DFT results

crystal; symmetry; system; functional; remark; result
SnAu2Ba2As; P-6m2; (11-20)-oriented surface, film 4.6 angstroms in thickness; HSE06; -; electronic density of states near the Fermi level (within about 0.2 eV) 0.532 states/eV per atom
MoTiHf2N2; Amm2; (010)-oriented surface, film 3.7 angstroms in thickness; GGA-PBEsol; -; work function φ 3.81 eV
Nb4GeC2Sb; P-6m2; (11-20)-oriented surface, film 8.2 angstroms in thickness; HSE06; -; electronic density of states near the Fermi level (within about 0.2 eV) 0.554 states/eV per atom
AlV2C MAX phase; -; substitutional W on the vanadium site (W(V)), 1 of 16 replaced; r²SCAN; -; electronic density of states near the Fermi level (within about 0.4 eV) 0.525 states/eV per atom
ZnV2N; P6_3/mmc; (10-10)-oriented surface, film 12.4 angstroms in thickness; GGA-PBEsol; -; work function φ 4.12 eV
NiNbSi2; P4/nmm; (100)-oriented surface, film 7.1 angstroms in thickness; MACE-MPA-0 (machine-learned potential); -; γ_surf 2.25 J m-2
Al2Mo; Cmcm; (001)-oriented surface, film 5.5 angstroms in thickness; SCAN+rVV10; -; electronic density of states near the Fermi level (within about 0.2 eV) 0.825 states/eV per atom
AgCs3O; P6_3/mmc; -; LDA; -; average electron effective mass 0.58 m0
Al7As6Sb; R3m; neutral missing As atom (V(As)) (site 5 of 6), 42-atom supercell; GGA-PBEsol; -; "total spin moment m_s of the cell 1.001 μB; maximum local spin moment 0.057 μB"
CrTi5C2N4; P1; neutral H in an interstitial position (H(i)), 24-atom supercell; GGA-PBEsol; -; "electronic density of states near the Fermi level (within about 0.4 eV) 0.392 states/eV per atom; total spin moment m_s of the cell 0.014 μB; maximum local spin moment 0.229 μB"
Mn3Mo2CrFe6; Immm; -; GAM; doubtful; magnetic moment 1.45 μ_B/atom
ScY2LaP4; P2/m; substitutional Si on the P site (Si(P)) (next to 1 La, 2 Sc and 3 Y), 1 of 16 replaced; HSE12s; -; electronic density of states near the Fermi level (within about 0.4 eV) 0.171 states/eV per atom
Ga5InP2As4; Pmm2; substitutional Sn on the Ga site (Sn(Ga)) (site 1 of 5), 1 of 10 replaced; PET-OMat-S (machine-learned potential); -; substitution energy 1.11 eV
Zr3PtPd2Al3; P-62m; (10-10) surface, 17.9 Å film; WC; doubtful: it includes the strain energy of another functional's geometry; γ_surf 2.15 J m-2
Zn2CdS2Se; R3m; neutral missing Zn atom (V(Zn)) (next to 3 S and 1 Se), pure-element reservoirs, 24-atom supercell; PET-MAD-S 1.6 (machine-learned potential); -; E_f 3.84 eV
Si5C3; I-42m; neutral Si vacancy (3-fold site), 40-atom cell, C-rich; HSE06; doubtful: it includes the strain energy of another functional's geometry; E_f 2.98 eV
Zn5Pd; Amm2; (110)-oriented surface, film 3.5 angstroms in thickness; GGA-PBEsol; -; work function φ 4.34 eV
anti-NiAs-type NbN; -; substitutional Ti on the Nb site (Ti(Nb)), 1 of 18 replaced; r²SCAN; -; electronic density of states near the Fermi level (within about 0.4 eV) 0.233 states/eV per atom
A15 AuNb3; -; substitutional Zr on the Au site (Zr(Au)), 6.25% Zr doping; r²SCAN; -; electronic density of states near the Fermi level (within about 0.4 eV) 1.092 states/eV per atom
CoRuVSi3; R3m; neutral missing Co atom (Va(Co)), 24-atom supercell; HSE06; -; electronic density of states near the Fermi level (within about 0.4 eV) 0.373 states/eV per atom
Ni7Ru; Fm-3m; substitutional Ir on the Ru site (Ir(Ru)), 1 of 4 replaced; GGA-PBEsol; -; "electronic density of states near the Fermi level (within about 0.4 eV) 1.617 states/eV per atom; spin polarization around the Fermi energy -35.92 %; total spin moment m_s of the cell 15.91 μB; maximum local spin moment 0.794 μB"
Al4In2N3P3; P1; -; GGA-PBEsol; -; electronic density of states near the Fermi level (within about 0.4 eV) 0.130 states/eV per atom
Cu2AuAg7Mn; Cm; -; vdW-DF2; -; magnetic moment 0.36 μ_B/atom
Nb2WCN2; P-6m2; F substituting for N, 1 in 8; r2SCAN+SOC; -; electronic density of states near the Fermi level (within about 0.4 eV) 0.302 states/eV per atom